* BCuSe3Sr (space group #4): HSE06 hybrid DFT ion-clamped dielectric constant 5.27, lowest zone-center optical phonon frequency 22 cm-1, highest Γ-point phonon frequency including LO–TO splitting 776 cm-1